Calculated properties

compound & system & method & remark & ⁶⁹Ga isotropic hyperfine coupling [MHz] & anisotropic part (A∥ − a$_{iso}$)/2 of the ⁶⁹Ga hyperfine interaction [MHz] \\
\hline
GaN & Mn–As complex (Mn$_\text{Ga}$–As$_\text{N}$), charge -1, spin 5/2, about C3v symmetry, nucleus: Ga with 3 N at 1.94 to 1.95 Å and 1 As at 2.25 Å, 3.84 Å from the atom with the most spin, mean of 3 alike & DD-PBE0 on HSE06 geometries & the isotropic part lacks core polarization & 10.6 & 0.79 \\